Task: estimate the r²SCAN-D4/SMD//B3LYP-D4 with no outer waters result for the aqueous conversion of [La(H3SiO4)(OH)(H2O)6]⁺ (square antiprismatic, singlet, ligand bound by 1 O, protonated at O ×3) to [La(H3SiO4)(OH)(H2O)5]⁺ (capped trigonal prismatic, singlet, ligand bound by 1 O, protonated at O ×3) (balanced by liquid water; ligand, in any protonation state: silicate) (remark: not checked against measurements).
Answer: Gibbs energy change under standard-state conditions at 25 °C 10.2 kJ/mol

Q: What does PBE0-D3(BJ)/SMD//B3LYP-D4 with no outer waters give for the aqueous conversion of [Mg(C4H3O6)(H2O)4]⁻ (octahedral, singlet, ligand bound by 1 alcohol O and 1 alcohol OH, protonated at coordinated alcohol O) to [Mg(C4H4O6)(OH)(H2O)2]⁻ (octahedral, singlet, ligand bound by 1 alcohol OH and 2 carboxyl O, protonated at alcohol O and coordinated alcohol O) (balanced by liquid water; ligand, in any protonation state: L-tartrate) (remark: not checked against measurements)?
A: The Gibbs energy change under standard-state conditions at 25 °C is -6.1 kJ/mol.

Task: estimate the LC-ωPBE-D3(BJ)/SMD//B3LYP-D4 with no outer waters result for the aqueous conversion of [Bi(C2H3N3)2(H2O)6]³⁺ (square antiprismatic, singlet, ligand bound by 2 ring N, protonated at ring N ×2) to [Bi(C2H3N3)2(H2O)5]³⁺ (pentagonal bipyramidal, singlet, ligand bound by 2 ring N, protonated at ring N ×2) (balanced by liquid water; ligand, in any protonation state: 1,2,4-triazole) (remark: not checked against measurements).
Answer: Gibbs energy change under standard-state conditions at 25 °C 1.7 kJ/mol

Task: estimate the ωB97M-V/SMD//B3LYP-D4 with no outer waters result for the aqueous conversion of [Au(C2H3O2)(OH)(H2O)2]⁺ (square planar, singlet, ligand bound by 1 carboxyl O) to [Au(C2H4O2)(OH)2(H2O)]⁺ (square planar, singlet, ligand bound by 1 carboxyl O, protonated at carboxyl O) (balanced by liquid water; ligand, in any protonation state: acetate) (remark: not checked against measurements).
Answer: Gibbs energy change under standard-state conditions at 25 °C -2.5 kJ/mol

Task: estimate the r²SCAN-D4/SMD//B3LYP-D4 with no outer waters result for the aqueous conversion of [TeO(C2HO4)2(OH)3]⁻ (octahedral, singlet, ligand bound by 2 carboxyl O, protonated at carboxyl O ×2) to [Te(C2O4)2(OH)3]⁻ (octahedral, singlet, ligand bound by 3 carboxyl O) (balanced by liquid water; ligand, in any protonation state: oxalate) (remark: not checked against measurements).
Answer: Gibbs energy change under standard-state conditions at 25 °C -3.4 kJ/mol

Q: What does PBE0-D3(BJ)/SMD//B3LYP-D4 with no outer waters give for the aqueous conversion of [Mn(C2H8N2)2(H2O)2]²⁺ (octahedral, sextet, ligand bound by 4 amine N) to [Mn(C2H8N2)2(H2O)]²⁺ (trigonal bipyramidal, sextet, ligand bound by 4 amine N) (balanced by liquid water; ligand, in any protonation state: ethylenediamine) (remark: not checked against measurements)?
A: The Gibbs energy change under standard-state conditions at 25 °C is 5.6 kJ/mol.

Q: What does PBE0-D3(BJ)/SMD//B3LYP-D4 with no outer waters give for the aqueous conversion of [Cd(C6H4O2)2(H2O)2]²⁻ (distorted trigonal bipyramidal, singlet, ligand bound by 3 phenolic O) to [Cd(C6H4O2)2]²⁻ (tetrahedral, singlet, ligand bound by 4 phenolic O) (balanced by liquid water; ligand, in any protonation state: catecholate) (remark: not checked against measurements)?
A: The Gibbs energy change under standard-state conditions at 25 °C is -27.0 kJ/mol.

Task: estimate the PBE0-D3(BJ)/SMD//B3LYP-D4 with no outer waters result for the aqueous conversion of [La(SO4)(OH)(H2O)6] (distorted dodecahedral, singlet, ligand bound by 1 sulfuryl O) to [La(SO4)(OH)(H2O)4] (octahedral, singlet, ligand bound by 1 sulfuryl O) (balanced by liquid water; ligand, in any protonation state: sulfate) (remark: not checked against measurements).
Answer: Gibbs energy change under standard-state conditions at 25 °C -5.1 kJ/mol

Task: estimate the PBE0-D3(BJ)/SMD//B3LYP-D4 with no outer waters result for the aqueous conversion of [Co(C7H3NO4)(H2O)3] (distorted octahedral, quartet, ligand bound by 2 carboxyl O and 1 ring N) to [Co(C7H3NO4)(H2O)2] (trigonal bipyramidal, quartet, ligand bound by 2 carboxyl O and 1 ring N) (balanced by liquid water; ligand, in any protonation state: dipicolinate) (remark: not checked against measurements).
Answer: Gibbs energy change under standard-state conditions at 25 °C 10.6 kJ/mol

Task: estimate the r²SCAN-D4/SMD//B3LYP-D4 with no outer waters result for the aqueous conversion of [Mn(C3H4N2)2(H2O)4]²⁺ (octahedral, sextet, ligand bound by 2 ring N, protonated at ring N ×2) to [Mn(C3H4N2)2(H2O)3]²⁺ (trigonal bipyramidal, sextet, ligand bound by 2 ring N, protonated at ring N ×2) (balanced by liquid water; ligand, in any protonation state: imidazole) (remark: not checked against measurements).
Answer: Gibbs energy change under standard-state conditions at 25 °C 5.6 kJ/mol

Q: What does ωB97M-V/SMD//B3LYP-D4 with no outer waters give for the aqueous conversion of [Ce(C7H5O2)(H2O)7]²⁺ (capped square antiprismatic, doublet, ligand bound by 2 carboxyl O) to [Ce(C7H5O2)(H2O)6]²⁺ (dodecahedral, doublet, ligand bound by 2 carboxyl O) (balanced by liquid water; ligand, in any protonation state: benzoate) (remark: not checked against measurements)?
A: The Gibbs energy change under standard-state conditions at 25 °C is 3.9 kJ/mol.

Q: What does ωB97M-V/SMD//B3LYP-D4 with no outer waters give for the aqueous conversion of [Ti(H2PO4)(H2O)5]²⁺ (octahedral, doublet, ligand bound by 1 phosphoryl O, protonated at phosphoryl O ×2) to [Ti(H2PO4)(H2O)6]²⁺ (pentagonal bipyramidal, doublet, ligand bound by 1 phosphoryl O, protonated at phosphoryl O ×2) (balanced by liquid water; ligand, in any protonation state: phosphate) (remark: not checked against measurements)?
A: The Gibbs energy change under standard-state conditions at 25 °C is 18.8 kJ/mol.

Q: What does PBE0-D3(BJ)/SMD//B3LYP-D4 with no outer waters give for the aqueous conversion of [Sn(C2H3O2)(OH)(H2O)] (distorted trigonal pyramidal, singlet, ligand bound by 1 carboxyl O) to [Sn(C2H3O2)(OH)] (trigonal pyramidal, singlet, ligand bound by 2 carboxyl O) (balanced by liquid water; ligand, in any protonation state: acetate) (remark: not checked against measurements)?
A: The Gibbs energy change under standard-state conditions at 25 °C is 3.9 kJ/mol.

Q: What does LC-ωPBE-D3(BJ)/SMD//B3LYP-D4 with no outer waters give for the aqueous conversion of [Sr(C4H4O6)(H2O)6] (dodecahedral, singlet, ligand bound by 2 carboxyl O, protonated at alcohol O ×2) to [Sr(C4H4O6)(H2O)7] (capped square antiprismatic, singlet, ligand bound by 2 carboxyl O, protonated at alcohol O ×2) (balanced by liquid water; ligand, in any protonation state: L-tartrate) (remark: not checked against measurements)?
A: The Gibbs energy change under standard-state conditions at 25 °C is 16.3 kJ/mol.

Q: What does LC-ωPBE-D3(BJ)/SMD//B3LYP-D4 with no outer waters give for the aqueous conversion of [Zr(C2H4NO2)(C2H5NO2)(OH)(H2O)3]²⁺ (pentagonal bipyramidal, singlet, ligand bound by 1 amine N and 2 carboxyl O, protonated at amine N) to [Zr(C2H5NO2)2(OH)2(H2O)2]²⁺ (pentagonal bipyramidal, singlet, ligand bound by 3 carboxyl O, protonated at amine N ×2) (balanced by liquid water; ligand, in any protonation state: glycinate) (remark: not checked against measurements)?
A: The Gibbs energy change under standard-state conditions at 25 °C is 1.2 kJ/mol.

Q: What does ωB97M-V/SMD//B3LYP-D4 with 12 explicit outer waters and a learned potential's vibrations give for the aqueous conversion of [Pt(C5H7O2)(OH)3(H2O)2] (octahedral, singlet, ligand bound by 1 C) to [Pt(C5H7O2)(OH)3(H2O)] (octahedral, singlet, ligand bound by 2 carbonyl O) (balanced by liquid water; ligand, in any protonation state: acetylacetonate) (remark: not checked against measurements; unsure by about 10 kJ/mol)?
A: The Gibbs energy change under standard-state conditions at 25 °C is 1.0 kJ/mol.

Task: estimate the ωB97M-V/SMD//B3LYP-D4 with 12 explicit outer waters and a learned potential's vibrations result for the aqueous conversion of [Pb(C2HO4)(H2O)2]⁺ (pyramidal, with the ion at the apex, singlet, ligand bound by 2 carboxyl O, protonated at carboxyl O) to [Pb(C2HO4)(H2O)6]⁺ (pentagonal bipyramidal, singlet, ligand bound by 1 carboxyl O, protonated at carboxyl O) (balanced by liquid water; ligand, in any protonation state: oxalate) (remark: not checked against measurements; unsure by about 10 kJ/mol).
Answer: Gibbs energy change under standard-state conditions at 25 °C 16.0 kJ/mol

Task: estimate the ωB97M-V/SMD//B3LYP-D4 with no outer waters result for the aqueous conversion of [Mo(C2H4NO2)(OH)3(H2O)] (distorted octahedral, triplet, ligand bound by 1 amine N and 1 carboxyl O) to [MoO(C2H4NO2)(OH)(H2O)2] (octahedral, singlet, ligand bound by 1 amine N and 1 carboxyl O) (balanced by liquid water; ligand, in any protonation state: glycinate) (remark: not checked against measurements).
Answer: Gibbs energy change under standard-state conditions at 25 °C 9.4 kJ/mol

Q: What does LC-ωPBE-D3(BJ)/SMD//B3LYP-D4 with no outer waters give for the aqueous conversion of [WOCl2(OH)2(H2O)]⁻ (distorted octahedral, doublet) to [WOCl2(OH)2]⁻ (trigonal bipyramidal, doublet) (balanced by liquid water) (remark: not checked against measurements)?
A: The Gibbs energy change under standard-state conditions at 25 °C is 1.6 kJ/mol.

Q: What does PBE0-D3(BJ)/SMD//B3LYP-D4 with no outer waters give for the aqueous conversion of [Zr(C6H6NO6)(OH)(H2O)3] (dodecahedral, singlet, ligand bound by 1 amine N and 3 carboxyl O) to [Zr(C6H6NO6)(OH)(H2O)2] (capped octahedral, singlet, ligand bound by 1 amine N and 3 carboxyl O) (balanced by liquid water; ligand, in any protonation state: nitrilotriacetate) (remark: not checked against measurements)?
A: The Gibbs energy change under standard-state conditions at 25 °C is -7.7 kJ/mol.

Q: What does LC-ωPBE-D3(BJ)/SMD//B3LYP-D4 with no outer waters give for the aqueous conversion of [Ti(C6H5O3)(OH)(H2O)3]²⁺ (distorted octahedral, singlet, ligand bound by 1 carbonyl O and 1 phenolic O) to [TiO(C6H6O3)(H2O)4]²⁺ (octahedral, singlet, ligand bound by 1 phenolic O, protonated at carbonyl O) (balanced by liquid water; ligand, in any protonation state: maltolate) (remark: not checked against measurements)?
A: The Gibbs energy change under standard-state conditions at 25 °C is 6.7 kJ/mol.

Q: What does PBE0-D3(BJ)/SMD//B3LYP-D4 with no outer waters give for the aqueous conversion of [La(C2H3O2)(OH)(H2O)7]⁺ (capped square antiprismatic, singlet, ligand bound by 1 carboxyl O) to [La(C2H3O2)(OH)(H2O)4]⁺ (pentagonal bipyramidal, singlet, ligand bound by 2 carboxyl O) (balanced by liquid water; ligand, in any protonation state: acetate) (remark: not checked against measurements)?
A: The Gibbs energy change under standard-state conditions at 25 °C is -15.2 kJ/mol.

Q: What does r²SCAN-D4/SMD//B3LYP-D4 with no outer waters give for the aqueous conversion of [RuO(C2O4)(H2O)3] (octahedral, triplet, ligand bound by 2 carboxyl O) to [Ru(C2O4)(OH)2(H2O)2] (octahedral, singlet, ligand bound by 2 carboxyl O) (balanced by liquid water; ligand, in any protonation state: oxalate) (remark: not checked against measurements)?
A: The Gibbs energy change under standard-state conditions at 25 °C is 22.4 kJ/mol.

Q: What does ωB97M-V/SMD//B3LYP-D4 with no outer waters give for the aqueous conversion of [Hf(C6H5O7)(H2O)5]⁺ (square antiprismatic, singlet, ligand bound by 1 alcohol O and 2 carboxyl O, protonated at carboxyl O) to [Hf(C6H5O7)(H2O)4]⁺ (capped trigonal prismatic, singlet, ligand bound by 1 alcohol O and 2 carboxyl O, protonated at carboxyl O) (balanced by liquid water; ligand, in any protonation state: citrate) (remark: not checked against measurements)?
A: The Gibbs energy change under standard-state conditions at 25 °C is 4.9 kJ/mol.